Simulation summary

* CsRbTiTe3 (C2/m): r2SCAN+rVV10 shifted to the HSE06 gap n<sub>b</sub>(589 nm) 2.19, index of refraction at 589 nm along a principal axis tilted 20° from a 2.75, refractive index at 589 nm at 54° to the c axis 3.25
* TlPdF<sub>6</sub> (No. 2): r2SCAN shifted to the HSE06 gap n (λ = 589 nm, E at 17° to b) 1.86, index of refraction at 589 nm along a principal axis tilted 38° from a 1.89, refractive index at 589 nm at 24° to the c axis 2.06